Simulation summary

Calculations on WMoO6 (P-1) with r2SCAN+U yield a shear modulus of 47.4 GPa and a Young's modulus of 100 GPa.

With r2SCAN+rVV10, we obtain for FrTlY2Te4 (P2/m) a net moment of 0.00 μB per atom.

With DFT-r2SCAN, we obtain for YPdTl (P-62m) a net moment of 0.00 μB per atom.

With DFT-r2SCAN, we obtain for Ba2ScOsO6 (P4/mmm) a density of 7.40 g/cm³ and a cohesive energy of 6.08 eV/atom.

Calculations on KCr(CO3)2 (R-3) with DFT-r2SCAN (remark: the magnetic order is undecided) yield a net moment of 0.30 μB per atom.

With DFT-r2SCAN, we obtain for W2FeB2 (P4/mbm) a density of 14.06 g/cm³, an energy above competing phases of -29 meV/atom, a cohesive energy of 6.97 eV/atom and a states at Fermi level of 0.35 per eV per atom.

Calculations on CuMn3O4 (R3m) with DFT-r2SCAN yield a density of 4.95 g/cm³, a cohesive energy of 4.69 eV/atom and a states at Fermi level of 0.341 per eV per atom.

Calculations on KBiFe2O5 (Cmc21) with HSE06+D3 yield a calculated band gap of 4.20 eV. In the lab, KBiFe2O5 (orthorhombic, brownmillerite family, Pna21) shows a band gap of 1.59 eV (direct).

With r2SCAN+rVV10, we obtain for Rb3Mo7S14Cl3 (P1) a calculated band gap of 1.34 eV.

With DFT-PBE, we obtain for C15 TmIr2 a shear modulus of 92.6 GPa and a Young's modulus of 242 GPa.

Calculations on U3Ir2Si4 (C2/m) with DFT-r2SCAN yield a largest atomic moment of 2.41 μB, a magnetisation of 0.00 T, a size of the spin polarisation at Fermi level of 0.0 % and a lead of parallel spins over the best other order of -26 meV per magnetic atom.

Calculations on Ca3Sb2 (I-43d) with DFT-r2SCAN yield a volume of 33.0 Å³ per atom.

With r2SCAN+U, we obtain for Li2Fe4O7 (P-1) a largest atomic moment of 3.91 μB, a magnetisation of 0.00 T and a lead of parallel spins over the best other order of -128 meV per magnetic atom.

With DFT-r2SCAN, we obtain for Tl2HgGeSe4 (I-42m) a volume of 28.0 Å³ per atom.

With r2SCAN+rVV10, we obtain for Rb2PbBr2Cl4 (I4/mmm) an energy of formation of -1.50 eV per atom.

With r2SCAN+U, we obtain for NaTl3VCl6 (R-3m) (remark: the magnetic order is undecided) a net moment of 0.00 μB per atom.